Computed values

| formula | symmetry | system | theory | formation energy [eV] |
|---|---|---|---|---|
| NiPS | Pca21 | neutral vacant nickel site (VNi), 24-atom cell, μi = μi(pure element) | r2SCAN | 2.32 |